Simulation summary

Crystal; Space group; Case; Functional; Remark; Result
MgZn2Al2; I4/mmm; -; hybrid DFT (HSE06); -; computed bandgap 0.00 eV
W3ReS2Se6; Pm; neutral Se vacancy (V_Se) (site 5 of 6), pure-element reservoirs, 24-atom supercell; rVV10; -; ΔE_f 1.94 eV
(11-20) HgGaSbTe surface; R3m; film thickness 11.1 Å; DFT-PBEsol; -; surface energy per unit area 0.32 J m⁻²
LiScTl2F6; Fm-3m; neutral Tl vacancy, 40-atom cell, from the pure elements; DFT-PBEsol; -; ΔE_f 2.88 eV
(100) Ti5Cu surface; Cmmm; film thickness 8.0 Å; hybrid DFT (HSE06); -; density of states within about 0.2 eV of the Fermi energy 0.851 states/eV per atom
B4P3Sb; I-42m; -; evGW0@PBEsol; -; computed bandgap 1.59 eV
chalcopyrite CuAlSe2; -; B atom occupying an Al lattice site (B_Al), 1-in-8 replacement; DFT (LDA); doubtful: it includes the strain energy of another functional's geometry; substitution energy E_sub 2.25 eV
(11-20) Pd2Cu7 surface; P-31m; film thickness 4.5 Å; HISS; doubtful: it includes the strain energy of another functional's geometry; surface energy per unit area 1.45 J m⁻²
(110) Ba8Au2P surface; C2/m; film thickness 15.9 Å; r2SCAN+D3(BJ)-ATM; -; computed bandgap 0.00 eV
Ag2SiSeTe2; Cmc2_1; -; DFT-PBEsol; without LO-TO splitting; highest optical phonon frequency at Γ 368 1/cm
(010) TaRu3Co2Al4 surface; Amm2; film thickness 8.4 Å; DFT-PBEsol; -; E_vac − E_F 4.77 eV
MgZn3S2Te2; P3m1; neutral Te vacancy (V_Te) (site 1 of 4), 48 atoms per supercell; DFT (r2SCAN); -; "computed largest energy gap near the Fermi level 0.394 eV; computed HOMO-LUMO gap 0.394 eV"
W4Ge3Si5; Amm2; Bi atom occupying a Si lattice site (Bi_Si) (next to 3 Ge, 2 Si and 5 W), 1-in-15 replacement; DFT (r2SCAN); -; "length of lattice vector a 9.283 angstrom; cell parameter along the b axis 4.649 angstrom; unit-cell edge length c 8.034 angstrom; doped-site bond distance d_avg, averaged over the 10 nearest neighbours 2.769 angstrom; relative change in volume per atom 2.907 %"
Ba8Sr6Ir; R-3; -; PET-OMAD-S (machine-learned potential); without LO-TO splitting; highest optical phonon frequency at Γ 114 1/cm
Nb5Se4; I4/m; Ga atom occupying a Nb lattice site (Ga_Nb) (7-fold site), 1-in-15 replacement; optB88-vdW; doubtful: it includes the strain energy of another functional's geometry; substitution energy E_sub 1.38 eV
(110) FeCoNi surface; P4/mmm; film thickness 5.2 Å; DFT (r2SCAN); -; net magnetic moment μ 1.87 μ_B/atom